Simulation summary

Crystal	Case	Theory	Local moment on the solute [μB]	Change in the total moment from the defect [μB]
Ni	pair made of a Ni vacancy and a substitutional vanadium impurity, in the lowest form on its migration path	RPBE	-0.7	-4.7
bcc Fe	substitutional Pt impurity (Pt_Fe)	RPBE	0.5	1.0